Calculated properties

With WC+SOC, we obtain for 3C-Ag a density of states within about 0.2 eV of the Fermi level of 0.282 states/eV per atom and a mean Fermi velocity of 13.84 10⁵ m/s.
Calculations on Ni2CoW in F-43m, No. 216 with SevenNet-l3i5 (machine-learned potential) yield a lowest optical phonon at the zone centre (negative if imaginary) of 129.8 cm⁻¹.
With HSE06@PBE, we obtain for ordered MgS0.5Se0.5 in P4/mmm, No. 123 (uniaxial strain ∥ [110]: +0.75%) a calculated band gap of 3.1 eV.
Calculations on CaF2-type CoSi2 (uniaxial strain ∥ [110]: -1.5%) with MACE-MPA-0 (machine-learned potential) (remark: without LO-TO splitting) yield a top optical phonon of 326 cm-1.